orthorhombic Sc4S3O4 [Amm2, no. 38] by SevenNet-0+D3(BJ) (machine-learned potential) => bulk elastic modulus 105 GPa
monoclinic TiSnSe4 [C2/m, no. 12], (100) in-plane biaxial strain of +2.4%, no out-of-plane cell relaxation by r2SCAN+D3(BJ) => theoretical bandgap 0.00 eV
orthorhombic cuprous chromite [Cmcm, no. 63], at 6 GPa by DFT-PBEsol => distance from O to its farthest first-shell neighbor 1.952 Å, volumetric strain -4.020 %
rhombohedral Ga4BAs5 [R3m, no. 160], under uniaxial strain of +0.5% in the [11-20] direction by PBE0 => theoretical bandgap 1.27 eV
orthorhombic HfZr2NbN4 [Pmmm, no. 47] by BEEF-vdW => DOS near E_F (about ±0.2 eV) 0.341 states/eV per atom
Mg6Ga2N [Fm-3m] by WC => cell volume per atom 17.6 Å³/atom
trigonal TiSi2S6 [P-31m, no. 162] by MS1 => DOS near E_F (about ±0.2 eV) 0.080 states/eV per atom
triclinic PdSe2Br2Cl4 [P-1, no. 2], at 4 GPa by PET-OMAD-S+D3(BJ) (machine-learned potential) => lowest zone-center optical phonon frequency (negative if imaginary) 56.39 cm^-1
tetragonal MgTiCuIn [P4mm, no. 99] by vdW-DF => DOS near E_F (about ±0.2 eV) 0.830 states/eV per atom, average v_F 2.769 10⁵ m/s
rhombohedral Rb3K3TeS2Se3 [R3, no. 146] by GLLB-SC => theoretical bandgap 2.29 eV
cubic Au3VTe4 [P-43m, no. 215], cell parameters taken from Ag3VTe4 by PBEsol+DMFT => theoretical bandgap 0.00 eV
tetragonal PdNiCuGa [I-4m2, no. 119] by MACE-MPA-0 (machine-learned potential) => cell volume per atom 13.0 Å³/atom